## Ti6PdIn [Pm-3], neutral In vacancy, 32-atom cell
BLYP results
mean density of states in a window of roughly ±0.4 eV centred on EF: 1.449 states/eV per atom

## NiAs-type SnCu, As_Cu center, 12.5% As-doped
r2SCAN meta-GGA results
mean density of states in a window of roughly ±0.4 eV centred on EF: 0.358 states/eV per atom

## trigonal Pd2TeSe6 [P-31m], Pb_Pd center, 1/6 substitution
TM results
mean density of states in a window of roughly ±0.4 eV centred on EF: 0.422 states/eV per atom

## tetragonal Fr2KCdF6 [I4/m], Br_F center (site 1 of 2), 1/18 substitution
DFT (PBEsol) results
remark: doubtful: the average over energy may be far from the value at the Fermi level itself, and can even change the other way
mean density of states in a window of roughly ±0.4 eV centred on EF: 0.692 states/eV per atom